Simulation summary

HSE predicts that YZr3 (space group P4/mmm) has a theoretical energy band gap of 0.00 eV. M06-SX gives ZrTiPt (space group P4/nmm) a theoretical energy band gap of 0.00 eV. Experimentally, GaSe (P63/mmc) has a band gap of 2.09 eV (hexagonal). HSE06+D3(BJ) gives beta-GaSe (space group P63/mmc) a theoretical energy band gap of 1.87 eV. HSE gives In2GaSb3 (space group I-4m2) a theoretical energy band gap of 0.26 eV. HISS+SOC predicts that InGaTe (space group P3m1) (+2% uniaxial strain along [0001]) has a theoretical energy band gap of 0.00 eV. GGA-PBEsol gives TiCu2Al (space group Fm-3m) (+2% biaxial strain in the (110) plane) a theoretical energy band gap of 0.00 eV. mBEEF predicts that CaMgBiI (space group R-3m) has a theoretical energy band gap of 1.61 eV. HSE03 predicts that VNi2Zn (space group P4/mmm) (on the lattice of VRu2Zn) has a theoretical energy band gap of 0.00 eV. M06-HF predicts that Ba2AuP (space group Fm-3m) has a theoretical energy band gap of 4.54 eV. HSE predicts that GaAl6P4As3 (space group R3m) has a theoretical energy band gap of 2.02 eV. r²SCANh predicts that LuNaSSe (space group R-3m) has a theoretical energy band gap of 3.41 eV. In the lab, unstrained CuInS2 (chalcopyrite, I-42d) shows a band gap of 1.54 eV. N12-SX predicts that chalcopyrite CuInS2 (space group I-42d) (+3% biaxial strain in the (001) plane, other dimensions held) has a theoretical energy band gap of 1.19 eV.